formula; symmetry; system; theory; remark; result; measured
cubic perovskite sodium metatantalate; -; at p = 4 GPa; LDA; -; "a-axis length 3.902 Å; ρ_calc 7.042 g/cc; mean nearest-neighbor separation 2.113 Å; shortest center-to-vertex distance in the Ta coordination polyhedron 1.951 Å; maximum first-shell bond length around tantalum 1.951 Å; relative change in volume ΔV/V0 -1.730 %"; "NaTaO3 (Pnma) at ambient pressure: density 7.127 g/cm³ (single crystal); NaTaO3 (cubic perovskite, Pm-3m) at ambient pressure: a = 3.929 Å"
niobium(IV) selenide; -; free-standing 2D crystal, under an in-plane biaxial strain of +2.4%; GFN1-xTB (tight binding); -; lowest optical phonon frequency at Γ (imaginary shown as negative) 105.7 cm-1; -
GaAl3Sb2As2; Fmm2; -; PBE; -; hole effective mass mh* harmonically averaged over directions 0.127 m0; -
TaMo3S6Se2; Pm; -; PBE+D3(BJ); -; "shortest center-to-vertex distance in the Ta coordination polyhedron 2.433 Å; maximum first-shell bond length around tantalum 2.564 Å"; -
Al2GaSb3; P3m1; at p = 3 GPa; PET-OMat-S (machine-learned potential); -; mean atomic volume 28.5 Å^3/atom; -
Ni4AgCuSn2; P4/mmm; -; PBE; -; "a-axis length 4.223 Å; cell length c 6.351 Å; ρ_calc 9.434 g/cc; mean nearest-neighbor separation 2.616 Å; shortest center-to-vertex distance in the Sn coordination polyhedron 2.589 Å; maximum first-shell bond length around tin 3.176 Å"; -
Si2GeC; Cm; at p = 8 GPa; PBEsol; -; "maximum first-shell bond length around germanium 2.353 Å; relative change in volume ΔV/V0 -5.992 %"; -
Ga2InAlSb4; Pm; +1.6% equibiaxial strain in (001); PBE; doubtful: the k-mesh, or the interpolation on it, may be too coarse; mean atomic volume 32.3 Å^3/atom; -
SiPBr; Ima2; in the SiPI lattice; PBE+D3(BJ); -; "mean nearest-neighbor separation 2.272 Å; mean distance d_avg of the 2 nearest atoms from the Br site 2.496 Å"; -
Zn2MgO3; C2/m; uniaxial [100] strain of +1.6%, laterally clamped; PBEsol; -; "mean nearest-neighbor separation 2.121 Å; shortest center-to-vertex distance in the Mg coordination polyhedron 2.111 Å; maximum first-shell bond length around magnesium 2.125 Å"; -
VRh2Sn; I4/mmm; +1% biaxial strain in the (001) plane, other dimensions held; r²SCAN; -; computed bandgap energy 0.00 eV; -
BaSrHf2O6; P4/mmm; -1% uniaxial strain along [110]; PBE; doubtful: the cells may differ in a second way, such as a distortion that only some of them made, so their differences needn't come from the stated change; conduction-band effective mass 0.50 m0; -
Ru6MnSc4Ge6; Im-3m; -; PBE; -; ΔHf -0.56 eV/atom; -
CSi9; I-4; -; PBEsol; -; hole effective mass mh* harmonically averaged over directions 0.348 m0; -
GaInNAs; P3m1; [11-20] axis strained uniaxially by +1.2%; PBEsol; -; avg. transverse strain εT -0.374 %; -
In3Sc3YN7; I4mm; +5.4% shear, axes [110] and [001]; PBE; doubtful: the gap is so narrow that the bands may be inverted; hole effective mass mh* harmonically averaged over directions 0.345 m0; -